Simulation summary

crystal, space group, theory, remark, transverse elastic wave velocity in the polycrystal [km s⁻¹], elastic Debye temperature θD [K]
Mn3Cd3S2Se4, P-3m1, GGA-PBEsol, not the ground state, 2.323, 286.0
copper tin oxide Cu2SnO2, C2/c, GGA-PBEsol, -, 1.954, 274.6
gallium aluminum arsenide Ga2Al3As5, C2, r²SCAN, -, 3.259, 379.5
silver gold indium telluride AgAuIn2Te4, Fmm2, PET-MAD-S 1.6+D3(BJ) (machine-learned potential), -, 1.382, 142.6